Computed values

gaseous Mg(EtCp)(OH), name: (ethylcyclopentadienyl)(hydroxo)magnesium; ωB97X-D3(BJ); shortest Mg–C bond length (central atom to ligand): 2.291 Å; longest Mg–C distance from the central atom to a ligand: 2.302 Å; Mg–O distance: 1.781 Å; EtCp-Mg-O angle: 175 degrees